Crystal; Symmetry; Case; Theory; Remark; Result
amorphous GaZnO_x (Ga/Zn = 1/5); -; "O atom (neighbours Zn at 1.88 Å (which has 4 O), Zn at 1.95 Å (4 O), Zn at 1.99 Å (4 O), Zn at 2.02 Å (4 O); 2.68 Å from the defect) at an O vacancy with one H 2.3 Å away (charge -1; as H on metal; the missing O was bonded to 2 Ga and 1 Zn; the metals nearest to the vacant site are Ga at 1.6 Å, Ga at 1.8 Å, Zn at 2.5 Å, Zn at 2.9 Å and Zn at 3.3 Å)"; LAK ΔSCF on r2SCAN geometries; "not checked against measurements; a learned potential made the glass; metals trap two of the electrons, and in HSE06 such forms are almost never as stable as charge +1; without the cell's charged background, about 0.2 eV higher per unit of positive charge"; core-level O 1s binding-energy shift (relative to its element's mean in the defect-free film) -0.72 eV
amorphous Si2N2O slab with 1.7 NH2/nm², 3.4 OH/nm² and 3.4 NH/nm² on its surface; -; "O atom (in O2; bonded to O, and to Si of the surface) of reacted O3 (split into O2 (on Si) and H2NO (with NH2 from the slab, with no bond to the surface)), surface coverage 0.85 nm⁻²"; HSE06 ΔSCF on r2SCAN+rVV10 geometries; "not checked against measurements; one small patch, and a learned potential made the glass; the surface is metastable, as it has a lower form; other products may be lower"; core-level O 1s binding-energy shift (relative to O bonded to O in gaseous O3) -3.81 eV
TiN(111)/Hf0.5Zr0.5O2/TiN(111) heterostructure with an orthorhombic Hf0.5Zr0.5O2 layer; -; "O atom (bonded to 2 Hf at 2.06 to 2.11 Å and 1 Zr at 2.07 Å; 2.4 Å from the defect's centre; 3.6 Å into the orthorhombic Hf0.5Zr0.5O2 from the electrode's outer plane that the polarization points away from) at F on O's site (1.4 Å outside the electrode's outer plane that the polarization points away from) in a stack"; LAK ΔSCF on r2SCAN geometries; "atoms' shifts narrowly missed their lab check; one small model of the interface; atoms move off their sites; the stack's own moments are left out"; core-level O 1s binding-energy shift (relative to the same atom without the defect) -0.08 eV
amorphous Al2O3 on β-Ga2O3(-201); -; "O atom (bonded to 2 Al at 1.76 Å and 1 Ga at 2.27 Å; 2.1 Å from the defect's centre; 0.9 Å into the amorphous Al2O3 from the interface) at an O vacancy (charge +2; 1.0 Å into the amorphous Al2O3 from the interface) in a stack"; PBEsol ΔSCF on HSE06 geometries; "atoms' shifts narrowly missed their lab check; one small model of the interface; the glass has partly ordered; includes this model's interface dipole"; "core-level O 1s binding-energy shift (relative to the mean line inside the β-Ga2O3 without the defect) 0.54 eV; initial-state part of the O 1s shift (relative to the mean line inside the β-Ga2O3 without the defect) 0.02 eV; final-state (screening) part of the O 1s shift (relative to the mean line inside the β-Ga2O3 without the defect) 0.52 eV"
Al2O3 on GaN(0001); -; "O atom (bonded to 3 Al at 1.81 to 1.95 Å; 2.6 Å from the defect's centre; 3.1 Å into the amorphous Al2O3 from the interface at the Ga face (0001) of GaN) at an O vacancy (charge 0; 1.1 Å into the amorphous Al2O3 from the interface at the Ga face (0001) of GaN) in a stack"; HSE06 ΔSCF; "atoms' shifts narrowly missed their lab check; one small model of the interface; the glass has partly ordered"; core-level O 1s binding-energy shift (relative to the mean line inside the amorphous Al2O3 without the defect) -0.44 eV
monoclinic HfO2; -; Cu-Ba pair (Cu_{i}–Ba_{Hf}), charge -3, atom: O with 1 Cu at 1.98 Å, 2 Hf at 2.03 to 2.11 Å, 1 O at 2.55 Å and 1 Ba at 2.59 Å, 2.0 Å from the defect; r2SCAN ΔSCF; such values missed their lab check; "core-level O 1s binding-energy shift (relative to the same site in the perfect crystal) -1.27 eV; core-level O 1s binding-energy shift (relative to the mean over O's sites in the perfect crystal) -1.52 eV; initial-state part of the O 1s shift (relative to the same site in the perfect crystal) -0.81 eV; final-state (screening) part of the O 1s shift (relative to the same site in the perfect crystal) -0.46 eV"
amorphous Hf0.5Zr0.5O2 film on amorphous SiO2; -; "O atom (bonded to 3 Zr at 2.02 to 2.12 Å; 2.8 Å from the defect's centre; 5.6 Å into the amorphous Hf0.5Zr0.5O2 from the interface) at interstitial H (charge -1; 3.0 Å into the amorphous Hf0.5Zr0.5O2 from the interface) in a stack"; HSE06 ΔSCF; "atoms' shifts narrowly missed their lab check; one small model of the interface"; core-level O 1s binding-energy shift (relative to the mean line inside the amorphous Hf0.5Zr0.5O2 without the defect) -0.59 eV
HfZrO4; Pc, No. 7; H-Y pair (H_{i}–Y_{Hf}), polar orthorhombic phase, Hf and Zr in alternate (001) planes, charge 0, atom: O with 1 H at 0.98 Å, 1 Hf at 2.13 Å, 1 Zr at 2.31 Å and 1 Y at 2.34 Å, 1.0 Å from the defect; HSE06 ΔSCF on r2SCAN geometries; such values missed their lab check; "core-level O 1s binding-energy shift (relative to the same site in the perfect crystal) 2.31 eV; core-level O 1s binding-energy shift (relative to the mean over O's sites in the perfect crystal) 2.07 eV"
a-HfO2/1L-MoS2 heterostructure; -; "O atom (bonded to 4 Hf at 2.02 to 2.70 Å; 2.3 Å from the defect's centre; 4.7 Å into the amorphous HfO2 from the interface) at an O vacancy (charge 0; 5.1 Å into the amorphous HfO2 from the interface) in a stack"; HSE06 ΔSCF on HSE06+D3(BJ) geometries; "atoms' shifts narrowly missed their lab check; one small model of the interface"; core-level O 1s binding-energy shift (relative to the mean line inside the amorphous HfO2 without the defect) 0.35 eV
amorphous InGaZnO4 of low density (5.24 g/cm³); -; "O atom (of a hydroxyl; neighbours Ga at 1.88 Å (which has 4 O), In at 2.18 Å (6 O); H at 0.969 Å; 0.97 Å from the defect) at interstitial H (charge +1; as a hydroxyl; nearest metals Ga at 2.4 Å, In at 2.6 Å, Zn at 2.7 Å, Ga at 2.9 Å and Zn at 3.4 Å)"; LAK ΔSCF on r2SCAN geometries; "a learned potential made the glass; without the cell's charged background, about 0.2 eV higher per unit of positive charge"; core-level O 1s binding-energy shift (relative to its element's mean in the defect-free film) 2.27 eV
layer of (001)-oriented m-HfO2 with an amorphous SiO2 underlayer; -; "O atom (bonded to 4 Hf at 2.12 to 2.31 Å; 2.5 Å from the defect's centre; 5.2 Å into the monoclinic HfO2 from the interface) at an O vacancy (charge 0; 5.9 Å into the monoclinic HfO2 from the interface) in a stack"; PBEsol ΔSCF on HSE06 geometries; "atoms' shifts narrowly missed their lab check; one small model of the interface"; "core-level O 1s binding-energy shift (relative to the same atom without the defect) 0.09 eV; initial-state part of the O 1s shift (relative to the same atom without the defect) 0.19 eV; final-state (screening) part of the O 1s shift (relative to the same atom without the defect) -0.10 eV"
bare diamond(100), with symmetric dimers (2×1); -; "O atom (in C5H7O2; bonded to C, and to C of the surface) of reacted acetylacetone (enol) (split into C5H7O2 (on C) and H (on C)), coverage 0.99 per nm²"; HSE06 ΔSCF on r2SCAN+rVV10 geometries; "not checked against measurements; other products may be lower"; core-level O 1s binding-energy shift (relative to O bonded to C in gaseous Hacac) 0.74 eV
amorphous indium gallium zinc oxide with an atomic ratio of In:Ga:Zn = 5:1:3; -; "O atom (neighbours Ga at 1.84 Å (which has 4 O), Zn at 1.94 Å (4 O), In at 2.13 Å (5 O); 2.44 Å from the defect) at an O vacancy with one H 2.4 Å away (charge -1; as H on metal; the missing O was bonded to 2 In, 1 Ga and 1 Zn; the metals nearest to the vacant site are In at 1.5 Å, In at 1.8 Å, Zn at 2.6 Å, Ga at 2.9 Å and Zn at 3.7 Å)"; HSE06 ΔSCF on r2SCAN geometries; "not checked against measurements; a learned potential made the glass; it may ionize in a larger cell; metals trap two of the electrons, and in HSE06 such forms are almost never as stable as charge +1; without the cell's charged background, about 0.2 eV higher per unit of positive charge"; core-level O 1s binding-energy shift (relative to its element's mean in the defect-free film) -0.38 eV
bixbyite In2O3; Ia-3; Ga on In's site next to N on O's site, charge +1, on the In site with 6 O at 2.13 to 2.23 Å, atom: O with 1 N at 1.56 Å and 2 In at 2.23 to 2.26 Å, 1.6 Å from the defect; HSE06 ΔSCF on r2SCAN geometries; such values missed their lab check; core-level O 1s binding-energy shift (relative to the perfect crystal) 1.39 eV
amorphous In-Ga-Zn oxide (In:Ga:Zn = 2:3:1); -; "O atom (of a hydroxyl; neighbours Ga at 1.88 Å (which has 4 O), In at 2.15 Å (6 O); H at 0.975 Å; 0.98 Å from the defect) at interstitial H (charge +1; as a hydroxyl; nearest metals Ga at 2.4 Å, Ga at 2.6 Å, In at 2.7 Å, Ga at 2.8 Å and Ga at 3.0 Å)"; HSE06 ΔSCF on r2SCAN geometries; "a learned potential made the glass; without the cell's charged background, about 0.2 eV higher per unit of positive charge"; core-level O 1s binding-energy shift (relative to its element's mean in the defect-free film) 1.74 eV
amorphous indium gallium zinc oxide with an atomic ratio of In:Ga:Zn = 2:1:3; -; "O atom (neighbours In at 2.07 Å (which has 5 O), In at 2.12 Å (4 O), In at 2.16 Å (5 O); 2.63 Å from the defect) at interstitial H (charge -1; as H on metal; nearest metals Ga at 1.6 Å, In at 2.1 Å, In at 2.9 Å, Zn at 3.4 Å and Ga at 3.7 Å)"; HSE06 ΔSCF on r2SCAN geometries; "not checked against measurements; a learned potential made the glass; usually not the lowest form at this charge; includes a lasting rearrangement of the glass; without the cell's charged background, about 0.2 eV higher per unit of positive charge"; core-level O 1s binding-energy shift (relative to its element's mean in the defect-free film) -0.90 eV
amorphous In-Ga-Zn oxide (In:Ga:Zn = 1:3:6); -; "O atom (neighbours Ga at 1.84 Å (which has 4 O), Zn at 1.87 Å (4 O), Ga at 1.93 Å (3 O); 2.63 Å from the defect) at an O vacancy holding one H (charge -1; as H on metal; the missing O was bonded to 2 Ga and 2 Zn; nearest metals Zn at 1.8 Å, Zn at 2.2 Å, Ga at 2.7 Å, Ga at 3.1 Å and Ga at 3.4 Å)"; HSE06 ΔSCF on r2SCAN geometries; "not checked against measurements; a learned potential made the glass; it may ionize in a larger cell; metals trap two of the electrons, and in HSE06 such forms are almost never as stable as charge +1; without the cell's charged background, about 0.2 eV higher per unit of positive charge"; core-level O 1s binding-energy shift (relative to its element's mean in the defect-free film) -0.02 eV
orthorhombic Hf0.5Zr0.5O2(100) on amorphous Al2O3; -; "O atom (bonded to 1 Al at 1.76 Å, 1 Hf at 2.09 Å and 1 Zr at 2.12 Å; 5.1 Å from the defect's centre; 0.1 Å into the orthorhombic Hf0.5Zr0.5O2 from the interface) at interstitial O (charge 0; 4.1 Å into the amorphous Al2O3 from the interface) in a stack"; HSE06 ΔSCF; "atoms' shifts narrowly missed their lab check; one small model of the interface; the alloy is an ordered stand-in; a lower structure may be missing"; core-level O 1s binding-energy shift (relative to the mean line inside the orthorhombic Hf0.5Zr0.5O2 without the defect) 0.04 eV
adsorbate-free Pt(111); -; "O atom (in CO; bonded to C) of reacted Mo(CO)6 (split into C5MoO5 (on Pt) and CO (on Pt)), surface coverage 0.94 nm⁻²"; RPBE ΔSCF on r2SCAN+rVV10 geometries; "not checked against measurements; other products may be lower"; core-level O 1s binding-energy shift (relative to O bonded to C in gaseous hexacarbonylmolybdenum, after adding the adsorbate-free surface's work function) -1.54 eV
SiO2 on strain-relaxed Si0.75Ge0.25(001); -; "O atom (bonded to 2 Si at 1.63 to 1.67 Å with an angle of 116°; 3.1 Å from the defect's centre; 0.4 Å into the amorphous SiO2 from the interface) at a Ge dangling bond (backed by two Si and one Ge) (charge +1; 1.8 Å into the Si0.75Ge0.25 from the interface) in a stack"; HSE06 ΔSCF; "atoms' shifts narrowly missed their lab check; one small model of the interface; the alloy is an ordered stand-in"; core-level O 1s binding-energy shift (relative to the mean line inside the amorphous SiO2 without the defect) -0.85 eV
rhombohedral LaAlO3; -; vacancy-N pair (VAl–NO), charge +2, atom: O with 1 N at 1.28 Å and 4 La at 2.67 to 3.00 Å, 1.3 Å from the defect; HSE06 ΔSCF on r2SCAN geometries; such values missed their lab check; core-level O 1s binding-energy shift (relative to the perfect crystal) 4.04 eV
amorphous InZnO_x (In/Zn = 1/2); -; "O atom (neighbours Zn at 1.97 Å (which has 4 O), Zn at 2.01 Å (4 O), In at 2.09 Å (5 O), In at 2.24 Å (5 O); 2.53 Å from the defect) at an O vacancy with one H 2.4 Å away (charge -1; as H on metal; the missing O was bonded to 2 In and 2 Zn; the metals nearest to the vacant site are In at 1.8 Å, Zn at 2.2 Å, In at 2.4 Å, Zn at 2.4 Å and Zn at 3.5 Å)"; HSE06 ΔSCF on r2SCAN geometries; "not checked against measurements; a learned potential made the glass; it may ionize in a larger cell; metals trap two of the electrons, and in HSE06 such forms are almost never as stable as charge +1; without the cell's charged background, about 0.2 eV higher per unit of positive charge"; core-level O 1s binding-energy shift (relative to its element's mean in the defect-free film) 0.32 eV
distorted form of the adsorbate-free c-TaN(100) surface; -; O atom (bonded to C, and to Ta of the surface) of intact adsorbed acetone, surface coverage 0.65 nm⁻²; r2SCAN ΔSCF on r2SCAN+rVV10 geometries; "not checked against measurements; the thin slab distorts; the surface is metastable, as it has a lower form; the slab is probably too thin, so it may be 0.4 eV off"; "core-level O 1s binding-energy shift (relative to O bonded to C in gaseous acetone, after adding the adsorbate-free surface's work function) -3.84 eV; initial-state part of the O 1s shift (relative to O bonded to C in gaseous acetone, after adding the adsorbate-free surface's work function) -0.21 eV; final-state (screening) part of the O 1s shift (relative to O bonded to C in gaseous acetone, after adding the adsorbate-free surface's work function) -3.63 eV"
α-cristobalite SiO2(101) with 4.9 Q³ silanols/nm²; -; "O atom (in C3H8O3V; bonded to H and V; donating an H bond to O) of the adsorbed product of the step O-VO(OiPr)2* + H2O → O-VO(OH)(OiPr)* + iPrOH (earlier: VO(OiPr)3 binds at O-H and loses OiPr as iPrOH), surface coverage 0.61 nm⁻²"; HSE06 ΔSCF on r2SCAN+rVV10 geometries; "not checked against measurements; the product may have lower forms"; core-level O 1s binding-energy shift (relative to O bonded to V in gaseous VO(OiPr)3) 1.01 eV